DFT results

Compound  Case  Theory  Remark  Lattice constant along the shortest axis [Å]  Median of the lattice constants a, b and c [Å]  Largest lattice constant [Å]  Vf.u. [Å³]  Maximum atomic displacement from ideal positions [Å]
Y-doped α-PbO2-type TiO2 (2 Y_Ti + 1 V_O per 12 f.u.)  space group P1, fully optimized lattice, most stable atomic arrangement found  r2SCAN+rVV10  not checked against measurements; the α-PbO2-type cell is partly reconstructed; the α-PbO2-type cell's phonons weren't tested  4.645  5.035  5.580  32.58  0.72